DFT results

We ran RPBE//rev-vdW-DF2 on the reaction Rh(EtCp)(chd)* → Rh(cyclo[CH2CHCHCHCHCH])(EtCp)* + H* on Rh(211) precovered with 1.1 (EtCp) per nm² (1.78 nm² cell, chd: 1,3-cyclohexadiene) (remark: an adsorbate's ring lies on the surface, and has nearly left its metal; the reactant is unbound in this method, so this means little) and found that its transition-state energy relative to the adsorbed reactant is 0.53 eV.
When the reaction Ti(N(CH3)2)2Cl* → Ti(N(CH3)2)Cl* + N(CH3)2* on N/Ti-terminated TiN(100) is calculated with r2SCAN+rVV10//rev-vdW-DF2 (remark: the same calculation in rev-vdW-DF2 missed its lab check), the transition-state energy relative to the adsorbed reactant is 1.55 eV.